infinite-layer CaFeO2 (P4/mmm), lattice fixed to that of CaCuO2 by MACE-MPA-0 (machine-learned potential) => lowest zone-center optical phonon frequency (negative if imaginary) -42.04 cm^-1
MgLuAlO4 (Imma) by r2SCAN+D3(BJ) => lowest zone-center optical phonon frequency (negative if imaginary) 74.14 cm^-1, orientationally averaged electronic relative permittivity εr,∞ 3.340, directionally averaged long-wavelength refractive index 1.828
SnTe (R-3m) by optPBE-vdW => lowest zone-center optical phonon frequency (negative if imaginary) 39.75 cm^-1
NbIrCo (P63/mmc), at 8 GPa by HSE06 => lowest zone-center optical phonon frequency (negative if imaginary) 130.8 cm^-1
Zn7SeTe6 (R3m) by Stillinger-Weber (force field) => lowest zone-center optical phonon frequency (negative if imaginary) 25.58 cm^-1
VPdGa2 (P4/mmm) by PET-OMat-S (machine-learned potential) => lowest zone-center optical phonon frequency (negative if imaginary) 85.43 cm^-1
Ga2BiAsO8 (Cmmm) by r2SCAN => lowest zone-center optical phonon frequency (negative if imaginary) 106.4 cm^-1
ordered In0.2Ga0.2Al0.6Sb (Imm2) by r2SCAN => lowest zone-center optical phonon frequency (negative if imaginary) 41.55 cm^-1
TlPbTeBr (R3m) by PET-OMAD-S (machine-learned potential) => lowest zone-center optical phonon frequency (negative if imaginary) 42.68 cm^-1
NbCoPb (F-43m), lattice fixed to that of NbIrPb by r2SCAN => lowest zone-center optical phonon frequency (negative if imaginary) 137.2 cm^-1
Ti2Cu2Si2AsP (P4mm) by PET-OMat-S (machine-learned potential) => lowest zone-center optical phonon frequency (negative if imaginary) 103.9 cm^-1
BaIr2Cu (R3m), -3.6% (0001) biaxial strain, out-of-plane dimension fixed by PET-OMat-S (machine-learned potential) => lowest zone-center optical phonon frequency (negative if imaginary) 63.62 cm^-1
Cd4Zn3S6Se (R3m) by HSE06 => lowest zone-center optical phonon frequency (negative if imaginary) 25.72 cm^-1
I8BrCl3 (P1), (100) biaxial strain, ε = -1.5% by rVV10 => lowest zone-center optical phonon frequency (negative if imaginary) 17.50 cm^-1
ordered Ba0.5Sr0.5CaGe (Pmn21) by PBEsol => lowest zone-center optical phonon frequency (negative if imaginary) 55.79 cm^-1
WMoRhAg (Pmmm) by MACE-MPA-0 (machine-learned potential) => lowest zone-center optical phonon frequency (negative if imaginary) 38.44 cm^-1
ordered Mg3In0.5Al0.5 (Amm2) by PBEsol => lowest zone-center optical phonon frequency (negative if imaginary) 75.53 cm^-1, λ 0.398, conduction-electron mean free path at 300 K 13.29 nm
hexagonal GaS by rVV10 => lowest zone-center optical phonon frequency (negative if imaginary) 24.01 cm^-1
AgAu2 (C2/m) by SevenNet-l3i5 (machine-learned potential) => lowest zone-center optical phonon frequency (negative if imaginary) 58.82 cm^-1
inverse Heusler Mn2CoSi by r2SCAN (remark: doubtful) => lowest zone-center optical phonon frequency (negative if imaginary) 274.6 cm^-1
BaGa2As2O7 (R32) by MACE-MPA-0 (machine-learned potential) => lowest zone-center optical phonon frequency (negative if imaginary) -59.92 cm^-1
wurtzite ZnO by optB88-vdW => lowest zone-center optical phonon frequency (negative if imaginary) 92.54 cm^-1
AgAlCl3Br (P1) by r2SCAN => lowest zone-center optical phonon frequency (negative if imaginary) 26.55 cm^-1, orientationally averaged electronic relative permittivity εr,∞ 2.739, directionally averaged long-wavelength refractive index 1.655
RuRh3 (Pmmm) by PBEsol => lowest zone-center optical phonon frequency (negative if imaginary) 153.4 cm^-1, λ 0.426, conduction-electron mean free path at 300 K 6.546 nm
CaMgAgY (F-43m), +2.4% uniaxial strain along [110] by HSE06 => lowest zone-center optical phonon frequency (negative if imaginary) 59.18 cm^-1
ordered CdS0.25Se0.75 (R3m), (0001) biaxial strain, ε = +2% by PET-OMat-S (machine-learned potential) => lowest zone-center optical phonon frequency (negative if imaginary) 29.31 cm^-1
Lu3AlC2F4 (Cm), on the lattice of Lu3ScC2F4 by PBEsol => lowest zone-center optical phonon frequency (negative if imaginary) -204.8 cm^-1, orientationally averaged electronic relative permittivity εr,∞ 5.058, directionally averaged long-wavelength refractive index 2.249
CuBC4N4 (P-43m), (001) biaxial strain, ε = -0.8% by r2SCAN+D4 => lowest zone-center optical phonon frequency (negative if imaginary) 76.28 cm^-1, orientationally averaged electronic relative permittivity εr,∞ 3.144, directionally averaged long-wavelength refractive index 1.773, Δn (ne − no) 0.016
Sr2Cu2SiGe (P-6m2) by HISS => lowest zone-center optical phonon frequency (negative if imaginary) 74.80 cm^-1
V2B3 (Cmcm), +2% (001) biaxial strain, out-of-plane dimension fixed by MACE-MPA-0 (machine-learned potential) => lowest zone-center optical phonon frequency (negative if imaginary) 151.5 cm^-1
Ti4CuAgAl6 (C2/m) by r2SCAN => lowest zone-center optical phonon frequency (negative if imaginary) 105.7 cm^-1
PtAu5 (Cmmm), -3.6% biaxial strain in the (100) plane by HISS => lowest zone-center optical phonon frequency (negative if imaginary) 66.54 cm^-1